First-principles data

tetragonal ZrZnIn2 (P4/mmm) by PET-OMat-S (machine-learned potential) => formation enthalpy -0.28 eV/atom
orthorhombic KLi2F3 (Immm) by HISS (remark: without LO-TO splitting) => highest optical phonon frequency at Γ 483 cm⁻¹
rocksalt BaSe (Fm-3m) by PET-OMAD-S (machine-learned potential) => bulk elastic modulus 39 GPa; vs experiment: bulk modulus = 36 GPa (NaCl type, mean cation polyhedral modulus, equals crystal's by symmetry)
hexagonal RhCuAl2 (P63mc) by MACE-MPA-0 (machine-learned potential) => lowest zone-center optical phonon frequency (negative if imaginary) 71.91 cm⁻¹
Rb5AuO2Te (P4/mmm) by WC => conduction-band effective mass 0.52 m_e
hexagonal Mo3N (P-6m2) by PET-MAD-S 1.6 (machine-learned potential) (remark: without LO-TO splitting) => highest optical phonon frequency at Γ 534 cm⁻¹
NbPtCu4 (F-43m), +1.6% biaxial strain in the (110) plane by MACE-MPA-0 (machine-learned potential) => lowest zone-center optical phonon frequency (negative if imaginary) 77.96 cm⁻¹
Ca4Ir2PdPtZn2 (Cm) by hybrid DFT (HSE06) => D(E) averaged from about 0.4 eV below to about 0.4 eV above EF 0.274 states/eV per atom, alloy formation enthalpy from the Imm2 parent compounds Ca2IrPdZn and Ca2IrPtZn 0.951 meV per atom
orthorhombic ordered In0.5Al0.5S (Pnma) by DFT-PBEsol (remark: without LO-TO splitting) => highest optical phonon frequency at Γ 549 cm⁻¹
monoclinic W5Ru3 (Pm) by DFT (LDA) => D(E) averaged from about 0.2 eV below to about 0.2 eV above EF 0.842 states/eV per atom
CsKS2 (Imm2) by DFT (LDA) (remark: doubtful: it includes the strain energy of another functional's geometry) => formation enthalpy -1.02 eV/atom
rhombohedral NaBi2TaO6 (R3) by DFT-PBEsol (remark: without LO-TO splitting) => highest optical phonon frequency at Γ 711 cm⁻¹